Within vdW-DF3-opt1, the point defect Al_Pt in a sheet of platinum diselenide (on 1 of 12 sublattice sites) (remark: doubtful: it includes the strain energy of another functional's geometry) is found to have a substitution energy of -0.63 eV.
Within DFT-PBEsol, K substituting for Rb in CsRbAuP (space group P21/m) (1 in 8) is found to have a substitution energy of -0.01 eV.
Within DFT (LDA), the point defect As_S (site 3 of 4) in niobium disulfide (space group P-6m2) (on 1 of 24 sublattice sites) (remark: doubtful: it includes the strain energy of another functional's geometry) is found to have a substitution energy of 1.85 eV.
Within DFT (LDA), the point defect Cd_In in In4Ag2Sc (space group P4/mmm) (on 1 of 16 sublattice sites) (remark: doubtful: it includes the strain energy of another functional's geometry) is found to have a substitution energy of 0.08 eV.
The point defect Y_Ba in RuLaBa2O6 (space group R-3) (on 1 of 6 sublattice sites) was studied in WC (remark: not the ground state; doubtful: it includes the strain energy of another functional's geometry), where its substitution energy equals -1.13 eV.
The point defect Fe_Ni in NiPt5P (space group P4/mmm) (on 1 of 4 sublattice sites) was studied in DFT (r2SCAN) (remark: doubtful), where its substitution energy equals -2.06 eV.
The point defect Co_Cr (4-fold site) in Cr2Ca2O5 (space group Cm) (on 1 of 8 sublattice sites) was studied in hybrid DFT (HSE06) (remark: not the ground state), where its substitution energy equals 0.70 eV.
Within DFT (r2SCAN), the point defect Mn_Co in Cu2CoRu (space group P4/mmm) (on 1 of 9 sublattice sites) (remark: doubtful) is found to have a substitution energy of -0.62 eV.
The point defect Hf_Ti (site 1 of 8) in TaTi2 (space group P2_1/m) (on 1 of 32 sublattice sites) was studied in hybrid DFT (HSE06) (remark: doubtful: the cell isn't fully relaxed), where its substitution energy equals 0.02 eV.
Within DFT (r2SCAN), the point defect In_Sn in Sn2Ni4CaSr (space group P-6m2) (on 1 of 8 sublattice sites) is found to have a substitution energy of 0.55 eV.
Within MACE-MPA-0 (machine-learned potential), the point defect Mn_Au in A15 AuTa3 (space group Pm-3n) (on 1 of 8 sublattice sites) is found to have a substitution energy of 0.01 eV.
Within PET-MAD-S 1.6 (machine-learned potential), the point defect B_S in titanium monosulfide (space group P6_3/mmc) (on 1 of 18 sublattice sites) is found to have a substitution energy of 2.52 eV.
Hf substituting for Cu in chalcopyrite CuGaSe2 (space group I-42d) (1 in 8) was studied in vdW-DF2 (remark: doubtful: it includes the strain energy of another functional's geometry), where its substitution energy equals 0.50 eV.
Within r²SCAN+D3(BJ)-ATM, the point defect Zn_Zr in K2NiF4-type ZrBa2O4 (on 1 of 5 sublattice sites) is found to have a substitution energy of 10.06 eV.
The point defect O_N (site 1 of 2) in ZrY5N6 (space group C2/m) (on 1 of 18 sublattice sites) was studied in hybrid DFT (HSE06), where its substitution energy equals -2.48 eV.
The point defect Al_Ga in GaPd5P (space group P4/mmm) (on 1 of 4 sublattice sites) was studied in r²SCAN+D3(BJ)+SOC (remark: doubtful: it includes the strain energy of another functional's geometry), where its substitution energy equals -0.62 eV.
Within r²SCAN+rVV10, Se substituting for O (site 1 of 2) in CrO2F2 (space group P21/c) (1 in 16) (remark: doubtful: a label or description may not fit the structure that was computed) is found to have a substitution energy of 2.47 eV.
The point defect B_N (site 1 of 5) in ordered Hf0.75Ti0.25N (space group C2/m) (on 1 of 24 sublattice sites) was studied in MACE-MPA-0 (machine-learned potential), where its substitution energy equals 1.88 eV.
Within hybrid DFT (HSE06), Ga substituting for Pb (site 1 of 6) in Pb6SSe2Te3 (space group P3m1) (1 in 18) (remark: doubtful: it includes the strain energy of another functional's geometry) is found to have a substitution energy of 1.24 eV.
Within PBEsol+D3, the point defect S_As (next to 4 In) in GaIn7P4As4 (space group Pmm2) (on 1 of 8 sublattice sites) (remark: doubtful: it includes the strain energy of another functional's geometry) is found to have a substitution energy of -0.59 eV.
Mn substituting for Ti (3-fold site) in Ti8C5 (space group R-3m) (1 in 16) was studied in DFT (r2SCAN), where its substitution energy equals 1.19 eV.
The point defect Si_Ge in Cu3Mg2Ge (space group R-3m) (on 1 of 4 sublattice sites) was studied in PET-MAD-S 1.6 (machine-learned potential), where its substitution energy equals -0.26 eV.
Within TM, N substituting for S (site 2 of 4) in MnSb2S4 (space group P-1) (1 in 16) (remark: not the ground state; doubtful: it includes the strain energy of another functional's geometry) is found to have a substitution energy of 1.55 eV.
Within DFT (LDA), Ga substituting for Zn in stannite Cu2ZnGeSe4 (space group I-42m) (1 in 4) (remark: doubtful: it includes the strain energy of another functional's geometry) is found to have a substitution energy of 0.49 eV.